Calculated properties

## hexagonal B8 Lu3 Sc1 (P6/mmm, No. 191), under biaxial strain of +2% in the (11-20) plane, other dimensions fixed
r2SCAN+SOC results
D(E) averaged from about 0.4 eV below to about 0.4 eV above E_F: 0.271 states/eV per atom
elastic strain energy: 12.71 meV atom⁻¹
mean in-plane stress (negative in compression): 8.935 GPa

## Lu2Mn3NiGe4 (C222)
DFT-PBEsol results
D(E) averaged from about 0.4 eV below to about 0.4 eV above E_F: 0.661 states/eV per atom
spin polarization around the Fermi energy: -9.94 %
polycrystalline shear modulus in the Voigt-Reuss-Hill approximation: 60.20 GPa
Young's modulus (Voigt–Reuss–Hill average): 156.7 GPa
maximum zone-centre phonon frequency ω_max of the modelled cell: 330.7 cm-1
largest atomic spin magnetic moment: 2.183 μ_B

## orthorhombic Ca2 In1 Pd1 (Cmmm, No. 65)
HISS results
D(E) averaged from about 0.4 eV below to about 0.4 eV above E_F: 0.378 states/eV per atom

## monoclinic Fe2 La2 Ru1 Si6 Y1 (C2/m, No. 12)
WC results
D(E) averaged from about 0.4 eV below to about 0.4 eV above E_F: 0.690 states/eV per atom

## orthorhombic Al2 Ga1 Ir3 Rh3 Sc3 (Imm2, No. 44)
r2SCAN+SOC results
D(E) averaged from about 0.4 eV below to about 0.4 eV above E_F: 0.208 states/eV per atom
ΔH_mix relative to ScIrRhGa (F-43m) and ScIrRhAl (F-43m): -0.846 meV atom⁻¹

## WInO4 (P21/c), -2.4% uniaxial strain along [100]
r2SCAN-L results
D(E) averaged from about 0.4 eV below to about 0.4 eV above E_F: 0.412 states/eV per atom

## monoclinic Al1 Co2 Nb2 Ni1 (P2/m, No. 10)
DFT (LDA) results
D(E) averaged from about 0.4 eV below to about 0.4 eV above E_F: 0.889 states/eV per atom

## rhombohedral Ag1 Au2 In6 Ni3 (R-3, No. 148), under biaxial strain of +4.5% in the (0001) plane, other dimensions fixed
DFT-r2SCAN results
D(E) averaged from about 0.4 eV below to about 0.4 eV above E_F: 0.473 states/eV per atom
elastic strain energy: 43.25 meV atom⁻¹
mean in-plane stress (negative in compression): 6.864 GPa

## SrCd2InSn (Fmm2)
rMS-RPBEl results
D(E) averaged from about 0.4 eV below to about 0.4 eV above E_F: 0.255 states/eV per atom

## cubic Ir1 Pb2 (Fm-3m, No. 225)
DFT-PBEsol results
D(E) averaged from about 0.4 eV below to about 0.4 eV above E_F: 0.465 states/eV per atom
maximum zone-centre phonon frequency ω_max of the modelled cell: 129.3 cm-1

## monoclinic Al1 Nb1 (C2/m, No. 12)
DFT (LDA) results
D(E) averaged from about 0.4 eV below to about 0.4 eV above E_F: 0.499 states/eV per atom

## monoclinic Al1 Fe1 O4 (P21/c, No. 14), in the RuAlO4 lattice
DFT-r2SCAN results
D(E) averaged from about 0.4 eV below to about 0.4 eV above E_F: 0.152 states/eV per atom
spin polarization around the Fermi energy: -20.95 %
largest atomic spin magnetic moment: 2.395 μ_B

## tetragonal Bi1 Mg1 Zr1 (P4/nmm, No. 129)
DFT-PBEsol results
D(E) averaged from about 0.4 eV below to about 0.4 eV above E_F: 0.415 states/eV per atom

## V2Pt3Pd (Pmm2)
r2SCAN+rVV10 results
D(E) averaged from about 0.4 eV below to about 0.4 eV above E_F: 0.697 states/eV per atom

## Zr2TaRu6In3 (Cmmm)
HSE12s results
D(E) averaged from about 0.4 eV below to about 0.4 eV above E_F: 0.298 states/eV per atom

## In4SnGe3Bi4 (Cm)
DFT-PBEsol results
D(E) averaged from about 0.4 eV below to about 0.4 eV above E_F: 0.519 states/eV per atom

## cubic Hf1 Ti1 W4 (F-43m, No. 216)
WC results
D(E) averaged from about 0.4 eV below to about 0.4 eV above E_F: 0.488 states/eV per atom

## tetragonal Ge1 Nb1 Ti1 (I4/mmm, No. 139)
OFR2 results
D(E) averaged from about 0.4 eV below to about 0.4 eV above E_F: 0.650 states/eV per atom

## Lu3Pd6AgAu2 (C2/m)
DFT-HSE06 results
D(E) averaged from about 0.4 eV below to about 0.4 eV above E_F: 0.206 states/eV per atom
ΔH_mix relative to LuPd2Ag (P4/mmm) and LuPd2Au (P4/mmm): -1.289 meV atom⁻¹

## orthorhombic As2 Co2 La1 (Fmmm, No. 69)
DFT (LDA) results
D(E) averaged from about 0.4 eV below to about 0.4 eV above E_F: 0.831 states/eV per atom
spin polarization around the Fermi energy: -17.53 %
largest atomic spin magnetic moment: 0.762 μ_B

## nine-layer rhombohedral BaRuO3, -1.2% uniaxial deformation along [11-20]
DFT-HSE06 results
remark: doubtful: the average over energy may be far from the value at the Fermi level itself, and can even change the other way
D(E) averaged from about 0.4 eV below to about 0.4 eV above E_F: 0.355 states/eV per atom

## trigonal Hg1 Sb2 (P-3m1, No. 164)
HSEsol results
D(E) averaged from about 0.4 eV below to about 0.4 eV above E_F: 0.288 states/eV per atom

## TaNbS2 (P-31m)
DFT-HSE06 results
D(E) averaged from about 0.4 eV below to about 0.4 eV above E_F: 0.480 states/eV per atom
maximum zone-centre phonon frequency ω_max of the modelled cell: 392.1 cm-1
ΔH_mix relative to NbS (P63/mmc) and TaS (P63/mmc): -4.232 meV atom⁻¹

## Co2PdNi3As3 (Amm2)
DFT-HSE06 results
D(E) averaged from about 0.4 eV below to about 0.4 eV above E_F: 0.211 states/eV per atom
ΔH_mix relative to CoNiAs (P-62m) and PdNiAs (P-62m): -12.33 meV atom⁻¹